[r2SCAN+rVV10] freestanding (101)-oriented HfO2 thin film 8 cation layers thick, cut from the ferroelectric orthorhombic Pca2_1 phase, uncapped clean surfaces, c-axis polar (remark: not checked against measurements; it may have no barrier to the lower form; only metastable): fraction of the bulk polar displacement present at the slab centre, along the bulk polar direction = 56 %, in-plane polar displacement of cations relative to anions at the film centre (magnitude) = 0.162 Å, polar displacement of cations relative to anions at the film center, toward the positive surface = 0.070 Å
[r2SCAN+rVV10] a free-standing (010) film of 6 cation layers cut from polar orthorhombic (Pca21) ZrO2, polar axis c, with 1 HF taken up on each face per 27 Å² cell (remark: not checked against measurements): fraction of the bulk polar displacement present at the slab centre, along the bulk polar direction = 111 %, in-plane polar displacement of cations relative to anions at the film centre (magnitude) = 0.320 Å, absolute out-of-plane polar displacement of the cations with respect to the anions at mid-film = 0.000 Å
[r2SCAN+rVV10] freestanding (111)-oriented Hf0.5Zr0.5O2 thin film 4 cation layers thick, cut from the ferroelectric orthorhombic Pca2_1 phase, polar c axis, alternating Hf/Zr planes, (1×2) surface cell, 1 O²⁻ added to the positive face and as many removed from the negative face per 91 Å² (remark: not checked against measurements): fraction of the bulk polar displacement present at the slab centre, along the bulk polar direction = 100 %, in-plane polar displacement of cations relative to anions at the film centre (magnitude) = 0.233 Å, polar displacement of cations relative to anions at the film center, toward the positive surface = 0.170 Å